First-principles data

When wurtzite BeSe [P6₃mc] is calculated with r2SCAN+D3(BJ), the energy relative to zinc blende is 7.53 meV per atom.